Calculated properties

Within DFT-r2SCAN, TlV5S8 in Cm, monoclinic is found to have an electron effective mass of 5.70 m_e.
Rb2PdI2Cl4 in I4/mmm, tetragonal was studied in r2SCAN+rVV10, where its mean Bader basin volume (Rb) equals 29.5 Å³, its mean Bader basin volume (Pd) equals 15.1 Å³, its mean Bader basin volume (I) equals 39.7 Å³ and its mean Bader basin volume (Cl) equals 30.2 Å³.
Within DFT-r2SCAN, FeIr5 in Cmmm, orthorhombic is found to have a states at Fermi level with spin-orbit coupling of 0.79 per eV per atom and a cohesive energy with spin-orbit coupling of 6.16 eV/atom.
Within DFT-r2SCAN, KPbHF6 in P1, triclinic is found to have an electron density of states mass of 1.1 m_e, an effective density of conduction states at 300 K of 2.9e+19 per cm³, a hole mass of 16 m_e, a hole density of states mass of 16 m_e, an effective density of valence states at 300 K of 1.7e+21 per cm³ and a distance to the next valence band of 0.01 eV.
Ba2Ni3As4 in Fmmm, orthorhombic was studied in DFT-r2SCAN, where its permittivity at 633 nm (ε1) equals 10 and its permittivity at 633 nm (ε2) equals 13.
Within r2SCAN+U, Ru-1212 (Sr2GdCu2RuO8) in P4/mmm, tetragonal is found to have an electrons per atom (filled shells, Gd 5d) of 1.2, a band centre from the valence band top (filled shells, Gd 5d) of -3.34 eV, an electrons per atom (filled shells, Gd 4f) of 7.1, a band centre from the valence band top (filled shells, Gd 4f) of -2.95 eV, an electrons per atom (filled shells, Cu 3d) of 9.2 and a band centre from the valence band top (filled shells, Cu 3d) of -3.72 eV.
Within r2SCAN+U, FeP4O12 in P2_1, monoclinic is found to have an electron mass (along b) of 7.9 m_e.
Within r2SCAN+rVV10, C17H12BrCl4NO2 in P2_1, monoclinic is found to have a nearest neighbours (C–H) of 1.08 Å, a nearest neighbours (C–O) of 1.21 Å, a nearest neighbours (C–N) of 1.32 Å, a nearest neighbours (C–C) of 1.38 Å, a nearest neighbours (C–Cl) of 1.75 Å and a nearest neighbours (C–Br) of 1.89 Å.
ordered Mg0.5Cd0.5Se in Pmc2_1, orthorhombic was studied in r2SCAN + spin-orbit coupling, where its valence spin splitting equals 0.00 meV, its valence spin splitting coefficient α equals 0.12 eV Å and its conduction spin splitting equals 0.00 meV.
Within r2SCAN+U, Li2Mn3SbO8 in P-1, triclinic is found to have an energy above hull of 24 meV/atom, a density of 4.61 g/cm³ and a formation energy with spin-orbit coupling of -2.021 eV/atom.
La2Au7Al12 in P-3, trigonal was studied in DFT-r2SCAN, where its calculated band gap with spin-orbit coupling equals 0.00 eV.
Within r2SCAN+U, BaMo2O2(P2O7)2 in P2_1/c, monoclinic is found to have an electrons per atom (filled shells, Ba 5p) of 6.0, a band centre from the valence band top (filled shells, Ba 5p) of -10.78 eV, an electrons per atom (filled shells, Mo 4d) of 3.5, a band centre from the valence band top (filled shells, Mo 4d) of -4.31 eV, an electrons per atom (filled shells, P 3p) of 1.1 and a band centre from the valence band top (filled shells, P 3p) of -6.09 eV.
Within DFT-r2SCAN, Ti4Rh3Pt2 in C2/m is found to have an interband ε2 (0.5 eV) of 92, an interband ε2 (0.75 eV) of 55, an interband ε2 (1 eV) of 43, an interband ε2 (1.25 eV) of 30, an interband ε2 (1.5 eV) of 28 and an interband ε2 (2 eV) of 27.
K2HoScTe4 in P2/m was studied in r2SCAN+rVV10, where its hole mass (along a) equals 0.33 m_e, its hole mass (along b) equals 0.34 m_e and its hole mass (normal to the ab plane) equals 2.4 m_e.
Y2Co3P4 in P-4m2 was studied in DFT-r2SCAN, where its permittivity at 633 nm (ε1) equals 3.2 and its permittivity at 633 nm (ε2) equals 16.
Within DFT-r2SCAN, BaIrCuZn in R3m, rhombohedral is found to have a formation energy of -0.23 eV/atom.
Within r2SCAN+U+rVV10, Rb2LiNiCl6 in P-3m1 is found to have a mean Bader basin volume (Rb) of 26.6 Å³, a mean Bader basin volume (Li) of 3.3 Å³, a mean Bader basin volume (Ni) of 9.3 Å³ and a mean Bader basin volume (Cl) of 28.5 Å³.
Within DFT-r2SCAN, La2NiIr3Ga4 in P-4m2, tetragonal is found to have a calculated band gap with spin-orbit coupling of 0.00 eV.
LiMnV(PO4)2F2 in P1, triclinic was studied in r2SCAN+U, where its electron density of states mass equals 3.2 m_e, its effective density of conduction states at 300 K equals 1.4e+20 per cm³, its distance to the next conduction band of its spin equals 0.17 eV, its hole density of states mass equals 19 m_e, its effective density of valence states at 300 K equals 2.1e+21 per cm³ and its distance to the next valence band of its spin equals 0.39 eV.
LaPt2Au3 in Imm2, orthorhombic was studied in DFT-r2SCAN, where its states at the Fermi level equals 0.18 per eV per atom.
Zr5Sn3Se in P63/mcm was studied in DFT-r2SCAN, where its electrons per atom (filled shells, Se 4p) equals 4.4 and its band centre from the Fermi level (filled shells, Se 4p) equals -5.34 eV.
Within r2SCAN+rVV10, C12H9Cl2N3O4 in P-1, triclinic is found to have a mean Bader basin volume (C) of 8.5 Å³, a mean Bader basin volume (H) of 4.2 Å³, a mean Bader basin volume (O) of 16.4 Å³, a mean Bader basin volume (N) of 14.9 Å³ and a mean Bader basin volume (Cl) of 30.0 Å³.
Y2Ir5InGa2 in P4/mbm, tetragonal was studied in DFT-r2SCAN, where its nearest neighbours (Ir–Ga) equals 2.49 Å, its nearest neighbours (Y–Ga) equals 2.77 Å and its nearest neighbours (Ir–In) equals 2.81 Å.
SrMnN3 in Cmcm, orthorhombic was studied in DFT-r2SCAN, where its colour CIELAB (L*) equals 74, its colour CIELAB (a*) equals -2, its colour CIELAB (b*) equals 11 and its colour CIELAB (C*) equals 11.
ScTaNbO6 in P4_2nm, tetragonal was studied in DFT-r2SCAN, where its shear modulus equals 94.7 GPa, its Young's modulus equals 249 GPa, its Poisson ratio equals 0.31, its density equals 6.44 g/cm³, its hydrostatic bulk modulus equals 222 GPa and its universal anisotropy index equals 1.4.
Within DFT-HSE06, MgFe2RuC in P4/mmm, tetragonal is found to have a calculated band gap of 0.00 eV.
Rb2MgSnSe4 in I-42m, tetragonal was studied in r2SCAN+rVV10, where its field gradient Vzz (Rb) equals 5.67 ×10²¹ V/m², its field gradient's asymmetry (Rb) equals 0.14, its quadrupole coupling size (Rb) equals 18.3 MHz, its highest NQR line (Rb) equals 9.18 MHz, its field gradient Vzz (Mg) equals -0.82 ×10²¹ V/m² and its field gradient's asymmetry (Mg) equals 0.00.
Within r2SCAN+U, Mg2Mn3O7 in P-1 is found to have a mean Bader charge (Mg) of 1.76 e, a mean Bader charge (Mn) of 1.87 e and a mean Bader charge (O) of -1.30 e.
Within DFT-r2SCAN, Sc2ZnAl3 in Pmm2, orthorhombic is found to have an interband ε2 (3 eV) of 16 and an interband ε2 (5 eV) of 10.
BaLa2Si6 in P6/mmm, hexagonal was studied in DFT-r2SCAN, where its width of hyperbolic range equals 0.00 eV and its mean interband ε2 from 800 to 2500 nm equals 40.
SrNiN3 in C2/m, monoclinic was studied in r2SCAN + spin-orbit coupling, where its r2SCAN gap with the coupling equals 0.52 eV.
Within DFT-r2SCAN, PbSO3 in Pnma, orthorhombic is found to have a field gradient Vzz (Pb) of -7.83 ×10²¹ V/m², a field gradient's asymmetry (Pb) of 0.47, a field gradient Vzz (S) of -19.8 ×10²¹ V/m², a field gradient's asymmetry (S) of 0.05, a quadrupole coupling size (S) of 33.2 MHz and a highest NQR line (S) of 16.6 MHz.